First-principles data

[DFT (LDA)] tetragonal Ni₃PtFe₂Co₂ (#107) (remark: doubtful: it includes the strain energy of another functional's geometry): formation energy = 0.0 eV/atom
[DFT (r2SCAN)] Ni2In-type CaH2 (P63/mmc), started as Cmcm: formation energy = -0.6 eV/atom [lab value: CaH2 (orthorhombic, Pnma): formation enthalpy -188.7 kJ/mol, or -0.6519 eV/atom (298 K)]
[DFT (r2SCAN)] V4GaSi (P4/mmm): formation energy = -0.4 eV/atom
[PET-OMat-S (machine-learned potential)] Mg6Cd2Zn4Te3S9 (Pm): formation energy = -0.9 eV/atom
[DFT (r2SCAN)] Pb4SnS3Se2 (I4/mmm): formation energy = -0.6 eV/atom
[DFT (PBEsol)] orthorhombic In₃CuAgNi₃ (#25): formation energy = 0.0 eV/atom
[MACE-MPA-0 (machine-learned potential)] GeSiO4 (C2): formation energy = -2.4 eV/atom
[DFT (PBEsol)] rhombohedral Y₈S₃ (#166): formation energy = -1.1 eV/atom
[PET-OMat-S (machine-learned potential)] monoclinic Ni₆Pd₂Co (#12): formation energy = 0.0 eV/atom
[WC] CaPdSn6 (P4/mmm): formation energy = -0.3 eV/atom
[DFT (LDA)] orthorhombic NiCrY₂Ge₄ (#38) (remark: not the ground state; doubtful: it includes the strain energy of another functional's geometry): formation energy = -0.5 eV/atom
[DFT (r2SCAN)] monoclinic ZrRuN₂ (#12): formation energy = -1.0 eV/atom
[RPA@r2SCAN] cubic RuKO₃ (#221): formation energy = -1.2 eV/atom
[SevenNet-l3i5 (machine-learned potential)] tetragonal Pd₆RhV (#123): formation energy = -0.1 eV/atom
[DFT (r2SCAN)] tetragonal Al₃Ni₂Pt (#123): formation energy = -0.8 eV/atom
[N12] monoclinic LaSrO₄ (#12), ordered, space group C2/m, 64% unlike pairs (remark: doubtful: it includes the strain energy of another functional's geometry): formation energy = -2.3 eV/atom
[TPSS] KPbF3 (Pm-3m): formation energy = -2.4 eV/atom
[MACE-MPA-0 (machine-learned potential)] SnPtNi6 (P4/mmm): formation energy = -0.1 eV/atom
[OFR2] In4Al3P4Bi3 (R3m) (remark: doubtful: it includes the strain energy of another functional's geometry): formation energy = -0.2 eV/atom
[PET-OMat-S (machine-learned potential)] rhombohedral AlTiBr₆ (#148): formation energy = -1.2 eV/atom
[hybrid DFT (HSE06)] trigonal Mo₄Cr₂Nb₃ (#164): formation energy = 0.3 eV/atom
[DFT (PBEsol)] tetragonal Ga₂Cu₂Eu (#129): formation energy = -0.4 eV/atom
[r2SCAN+rVV10] trigonal Pt₄WSSe₉ (#156): formation energy = -0.4 eV/atom
[SCAN+rVV10] tetragonal SnFe₇ (#139) (remark: doubtful: it includes the strain energy of another functional's geometry): formation energy = 0.0 eV/atom